Simulation summary

Au3SbBi2 (space group Cmcm), (100) surface, 13.6 Å film by DFT-PBEsol => workfunction 4.2 eV